Simulation summary

Y₃Zr₂In₃ (P6₃/mcm, No. 193) was studied in DFT (r2SCAN), where its calculated energy band gap equals 0.00 eV.
Within BEEF-vdW, Li₂BiSb (Fm3̄m, No. 225) (compare: mixture) is found to have an E_f (BEEF-vdW) of -0.324 eV atom⁻¹, a standard deviation σ_BEEF of the formation energy E_f of 0.090 eV atom⁻¹, a ΔE vs. competing-phase mixture (BEEF-vdW) of 94 meV per atom, a spread of ΔE = E − E(competing-phase mixture) of 44 meV per atom and a fraction of the ensemble in which it is lower in energy than the mixture of competing phases of 2 %.
ZnZrN₂ (P6₃/mmc, No. 194) was studied in PBEsol, Reuss's bound at 300 K, where its Reuss lower bound on the bulk modulus at T = 300 K from GGA-PBEsol equals 159 GPa.
Rb2SrCr2O8 (R-3m) was studied in DFT (r2SCAN), where its mass density equals 3.93 g/cm^3, its decomposition energy ΔEd (compound minus competing phases) equals -2 meV per atom and its cohesive energy equals 4.87 eV atom⁻¹.